First-principles data

Ca(SCN)2 (C2/c) by r2SCAN with HSE06 band edges => n-type doping limit below the CBM 1.81 eV
Zn2BeO3 (Imm2), (010) surface, ending in Zn over O by r²SCAN => occupied surface-state level above the bulk VBM 0.40 eV, half the trace of the surface stress tensor (tensile positive) -0.2 N/m